| Formula | Symmetry | Functional | Electron effective mass [electron masses] |
|---|---|---|---|
| S | C2/c, #15 | HSE06+D3 | 0.98 |
| AlHgInS2Te2 | C2, #5 | DFT (LDA) | 0.13 |